{"compound": "BaBeO₂", "space_group": "I4/mcm, #140", "method": "r2SCAN+rVV10", "formation energy [eV/atom]": -2.73}